## hydroxylated (001)-oriented monoclinic HfO<sub>2</sub> surface with 7.6 × 10¹⁴ bridging OH/cm², band of the bend of OH bonded to two Hf (the highest in wavenumber of 4 such; one mode per cell) at the reacting site after the step O-H* + MoO2Cl2 → O-MoO2Cl* + HCl, in-plane cell area of 1.1 nm²
rev-vdW-DF2 results
remark: such values missed their lab check in r2SCAN+rVV10; the product may have lower forms
vibrational frequency in the harmonic approximation: 1209 cm-1

## CHCHCCHCH adsorbed on Al/Cu-terminated η2-CuAl(001) (axes b < c < a)
r2SCAN+rVV10//rev-vdW-DF2 results
remark: the same calculation in rev-vdW-DF2 missed its lab check
formation energy relative to CH<sub>4</sub>(g) and H<sub>2</sub>(g): 6.46 eV

## amorphous mixed oxide of indium, gallium and zinc in the atomic proportions 1:4:1, Ga atom (neighbours O at 1.92, 2.00, 2.02 and 2.04 Å; H at 1.60 Å; nearest metal Ga at 2.91 Å; 1.6 Å from the defect) at an O vacancy holding one H (charge +1; as H on metal; the missing O was bonded to 1 In and 2 Ga; nearest metals Ga at 2.1 Å, In at 2.5 Å, Ga at 2.6 Å, Ga at 3.2 Å and Ga at 3.4 Å)
r2SCAN ΔSCF results
remark: not checked against measurements; a learned potential made the glass; without the cell's charged background, about 0.2 eV higher per unit of positive charge
Ga 2p core-level binding energy shift relative to the Ga average in the defect-free film: -0.06 eV

## bare GaAs(110), reaction PH3(g) → PH2* + H* (dissociative adsorption; PH2 goes to the In atom and H to the As atom) at two bonded surface atoms (bare In and bare As), A = 1.35 nm² per surface cell
r2SCAN+rVV10 results
remark: this method missed its lab check on barriers
ΔE<sub>TS</sub> with reactants at infinite separation as reference: 0.72 eV
energy barrier of the reverse step: 1.20 eV

## amorphous Ga-Zn oxide (Ga:Zn = 2:1), O atom (neighbours Ga at 1.84 Å (which has 4 O), Zn at 1.92 Å (5 O), Zn at 2.02 Å (4 O), Zn at 2.18 Å (4 O)), defect-free, quenched sample 6, 1 eV broadening, energy scale calibrated to ZnO's measured peak
LAK with a full core hole on r2SCAN geometries results
remark: such values missed their lab check; a learned potential made the glass
oxygen K-edge XAS onset (0.25 Mb cross-section threshold): 532.27 eV
O K-edge XAS centroid (528–548 eV): 538.91 eV
oxygen K-edge absorption peak energy (1st of 5 peaks): 533.9 eV
hν at the 2nd of 5 O K-edge absorption maxima: 536.9 eV
oxygen K-edge NEXAFS peak position (3rd peak out of 5): 538.3 eV
oxygen K-edge absorption peak energy (4th of 5 peaks): 543.0 eV

## aqueous conversion of [AsO(C6H4O2)]⁻ (trigonal pyramidal, singlet, ligand bound by 2 phenolic O) to [As(C6H4O2)(OH)2]⁻ (seesaw, singlet, ligand bound by 2 phenolic O), balanced by liquid water; ligand, in any protonation state: catecholate
LC-ωPBE-D3(BJ)/SMD//B3LYP-D4 with no outer waters results
remark: not checked against measurements
ΔG° at 25 °C: 20.3 kJ/mol

## Re (P6<sub>3</sub>/mmc), unsupported 1.9-nm-thick nanosheet with (10-11) faces, made, atomic layers: 18, termination: Re (both surfaces), as-cut outer layer spacing: 0.35 Å
r²SCAN results
optimized spacing between layers 1 and 2, counted from the top surface: 0.313 angstrom
optimized spacing between layers 2 and 3, counted from the top surface: 1.731 angstrom
optimized spacing between layers 3 and 4, counted from the top surface: 0.277 angstrom

## α-cristobalite SiO<sub>2</sub> (101) with silanol number α<sub>OH</sub> = 4.9 nm⁻² (single silanols), C atom (in C3NiO3; bonded to O and Ni; one of 3 alike) of the adsorbed product of the step Ni(CO)4 → Ni(CO)3* + CO, areal coverage of 0.61 per square nanometer
r2SCAN on r2SCAN+rVV10 geometries results
remark: the product may have lower forms
ground-state QTAIM charge of C: 0.97 e
range of initial-state C 1s core-level shifts among like atoms (max − min): 0.20 eV